We ran r2SCAN+U on Ni₂InGeO₆ (P1) and found that its maximum sphere-projected spin moment is 1.63 μB.

We ran r2SCAN+rVV10 on CsInNpSe₃ (P2₁/m) and found that its partial DOS of In 5s states at EF per eV and In atom is 0.12, its partial DOS of In 5p states at EF per eV and In atom is 0.087, its partial DOS of Np 6d states at EF per eV and Np atom is 0.077, its partial DOS of Np 5f states at EF per eV and Np atom is 0.81 and its partial DOS of Se 4p states at EF per eV and Se atom is 0.19.

When Cs₆CmS₄ (P6₃mc) is calculated with r2SCAN+rVV10, the total magnetization is 0.00 μB per formula unit.

When MgGe₂O₅ (C2/c) is calculated with r2SCAN shifted to the HSE06 gap, the n (λ = 589 nm, E nearly ⊥ bc) is 1.81, the refractive index n along [010] at λ = 589 nm is 1.84 and the refractive index n for 589 nm light polarised at 7° to the c axis is 1.84.

When CaRhTeO₆ (P3̄1c) is calculated with r2SCAN shifted to the HSE06 gap, the theoretical absorption onset energy minus bandgap is 0.15 eV, the direct absorption onset at α = 10 μm⁻¹ is 1.91 eV, the absorption coefficient at 589 nm from direct transitions is 29 per μm and the maximum theoretical PV efficiency for a 0.5-micrometer-thick absorber (direct absorption only) is 18.5 %.

We ran DFT (r2SCAN) on Zr₃Nb₃Ru₁₀B₄ (Amm2) and found that its resistivity × MFP, worst axis is 48.9 ×10⁻¹⁶ Ω m².

When V₁₂FeAl₃ (Pmmm) is calculated with DFT (r2SCAN), the fractional change in magnetic moment per fractional change in volume is 6.32 and the modulus of hydrostatic compression is 169 GPa.

When CdBeSe₂ (Pmn2₁) is calculated with r2SCAN shifted to the HSE06 gap, the theoretical absorption onset energy minus bandgap is 0.27 eV, the direct absorption onset at α = 10 μm⁻¹ is 3.59 eV, the absorption coefficient at 589 nm from direct transitions is 0.00 per μm and the maximum theoretical PV efficiency for a 0.5-micrometer-thick absorber (direct absorption only) is 10.3 %.

We ran r2SCAN+rVV10 shifted to the HSE06 gap on Na2Bi2PaSe6 (C2/m) and found that its theoretical absorption onset energy minus bandgap is 0.17 eV, its direct absorption onset at α = 10 μm⁻¹ is 4.03 eV, its absorption coefficient at 589 nm from direct transitions is 0.00 per μm and its maximum theoretical PV efficiency for a 0.5-micrometer-thick absorber (direct absorption only) is 9.7 %.

We ran DFT (r2SCAN) on Ga₂SeS₂ (Cc) and found that its effective mass of holes at 15° to the c-axis is 0.52 m_0, its hole effective mass at 15° from the a* axis is 2.5 m_0 and its hole effective mass along the b axis is 6.6 m_0.

We ran r2SCAN+rVV10 on K₂NaScBr₆ (P2₁/c) and found that its average Bader volume of K is 21.7 Å3, its average Bader volume of Na is 9.3 Å3, its average Bader volume of Sc is 10.3 Å3 and its average Bader volume of Br is 40.0 Å3.

We ran r2SCAN+U on Cs₂WOF₅ (I4mm) and found that its asymptotic Curie temperature is -0.28 K.

When Na₂Pb₂US₆ (C2/m) is calculated with r2SCAN+rVV10, the energy spacing of the two uppermost valence bands is 0.47 eV.

We ran DFT (r2SCAN) on Ag₂HgF₅ (C2/c) and found that its magnitude of the Ag spin magnetic moment with spin-orbit coupling is 0.29 μB.

We ran r2SCAN+rVV10 on Rb₃KAu₂As₂ (Pm) and found that its theoretical band-gap energy is 1.20 eV.

When Li₃Mg₂SbS₆ (C2/m) is calculated with hybrid DFT (HSE06), the theoretical smallest direct gap is 1.99 eV, the theoretical energy gap including spin-orbit interaction is 1.86 eV and the theoretical direct gap Eg,dir with spin-orbit coupling included is 1.99 eV.

When KSnVTe₄ (Pm) is calculated with r2SCAN+rVV10, the occupied V 3d band center relative to the valence band maximum is -1.40 eV, the Te 5s orbital occupancy per atom is 1.8, the occupied Te 5s band center relative to the valence band maximum is -10.86 eV, the Te 5p orbital occupancy per atom is 4.5 and the occupied Te 5p band center relative to the valence band maximum is -2.27 eV.

We ran DFT (r2SCAN) on Li₂LaAcF₈ (I4̄) and found that its r2SCAN band gap without spin-orbit coupling is 7.54 eV.

We ran DFT (r2SCAN) on Ca₄RuO₆ (R3̄c) and found that its rigidity modulus is 59.5 GPa, its Young modulus is 153 GPa, its Poisson's ratio is 0.29, its mass density is 4.25 g/cm^3, its modulus of hydrostatic compression is 117 GPa and its universal anisotropy index A^U is 0.54.

When ZrCu₂Al₅ (I4/mmm) is calculated with DFT (r2SCAN), the enthalpy of formation is -0.37 eV per atom.

We ran r2SCAN+rVV10 shifted to the HSE06 gap on K₃Pm₃ThSe₈ (R3̄m) and found that its no(589 nm) is 2.53 and its real part of the refractive index for E ∥ c at 589 nm is 2.29.

When LiMgIrO₄ (Imma) is calculated with DFT (r2SCAN), the hole effective mass along the b axis is 0.62 m_0 and the effective mass of holes in the a direction is 3.3 m_0.

We ran DFT (r2SCAN) on Y₄Ag₂GaAl (R3̄m) and found that its rigidity modulus is 34.1 GPa, its Young modulus is 88.2 GPa, its Poisson's ratio is 0.29, its mass density is 5.84 g/cm^3, its modulus of hydrostatic compression is 71.4 GPa and its universal anisotropy index A^U is 0.15.

We ran DFT (r2SCAN) on C₁₈H₂₄Cl₂N₄O₂ (P1̄) and found that its r2SCAN band gap without spin-orbit coupling is 3.87 eV.